gaseous CoHCl | PBE0-D3(BJ) | central-atom-to-ligand Co-H distance: 1.561 Å | central-atom-to-ligand Co-Cl distance: 2.139 Å | IAO partial charge of the central Co atom: 1.13 e | Bader charge of the central Co atom: 1.05 e
gaseous CoHCl2⁺, quartet, rearranged, cation of: dichlorohydridocobalt | ωB97X-D3(BJ) | distance between Co and H: 2.893 Å | shortest Co–Cl distance: 2.053 Å
gaseous CoH2, name: cobalt dihydride | ωB97X-D3(BJ) | center–ligand internuclear distance R(Co–H): 1.605 Å | H–Co–H interatomic angle: 180 deg
gaseous CoH(CO)3⁻, doublet, anion of: tricarbonylhydridocobalt | ωB97X-D3(BJ) | distance between Co and H: 1.528 Å | center–ligand internuclear distance R(Co–C): 1.765 Å | C–Co–C interatomic angle: 120 deg | angle between the Co–C and Co–H bonds: 89 deg
gaseous CoHI | PBE0-D3(BJ) (remark: spin-orbit coupling is treated only roughly) | central-atom-to-ligand Co-H distance: 1.560 Å | central-atom-to-ligand Co-I distance: 2.475 Å | IAO partial charge of the central Co atom: 1.07 e | Bader charge of the central Co atom: 0.93 e
gaseous CoH⁺, quartet, cation of: cobalt monohydride | ωB97X-D3(BJ) | distance between Co and H: 1.519 Å
gaseous CoHF⁻, triplet, anion of: fluorohydridocobalt | ωB97X-D3(BJ) | distance between Co and H: 1.588 Å | distance between Co and F: 1.854 Å | angle between the Co–F and Co–H bonds: 180 deg
gaseous CoHCl2⁻, quartet, anion of: dichlorohydridocobalt | ωB97X-D3(BJ) | distance between Co and H: 1.613 Å | center–ligand internuclear distance R(Co–Cl): 2.251 Å | Cl–Co–Cl interatomic angle: 120 deg | angle between the Co–Cl and Co–H bonds: 120 deg